Computed values

r²SCAN gives Ca<sub>3</sub>GaAs<sub>3</sub> (calcium gallium arsenide) (Pnma, orthorhombic) a magnetic moment of 0.00 μB per atom.
r²SCAN+rVV10 gives Na<sub>2</sub>NbSe<sub>2</sub> (sodium niobium selenide) (R3m, rhombohedral) a magnetic moment of 0.00 μB per atom.
r²SCAN+rVV10 gives Mo<sub>2</sub>N<sub>3</sub> (molybdenum nitride) (P-3m1, trigonal) a magnetic moment of 0.00 μB per atom.
r²SCANh gives Mg4CdO5 (P21/m) a magnetic moment of 0.00 μB per atom.